DFT results

[PBE0-D3(BJ)//ωB97X-D3(BJ)] gaseous Mo(EtCp)(CO)⁻, triplet, anion of: carbonyl(ethylcyclopentadienyl)molybdenum (remark: the singlet is spin-contaminated, so the true gap may differ much; a ground state's spin is unsure): electronic energy of the singlet relative to the triplet = 0.05 eV
[r²SCAN-D4//ωB97X-D3(BJ)] gaseous MoF2(NH2)⁻, triplet, anion of: amidodifluoromolybdenum (remark: the singlet is spin-contaminated, so the true gap is probably about twice this; a ground state's spin is unsure): electronic energy of the singlet relative to the triplet = 0.30 eV